We ran r²SCAN on Mo-for-Ti substitutional defect at the coincidence heterointerface between C54 TiSi2(001) and Si-terminated 3C-SiC(111) (substituting on the most open Ti site, one solute atom per 0.59 nm², matched at 3:7 surface cells, rotated by 10.7°, SiC strained by 1.6% and 1%, with a the shortest axis and c the longest) (remark: not checked against measurements; an idealized interface, with no sites tried inside the SiC) and found that its segregation energy from a substitutional site in bulk TiSi2 (negative if bound) is 0.46 eV.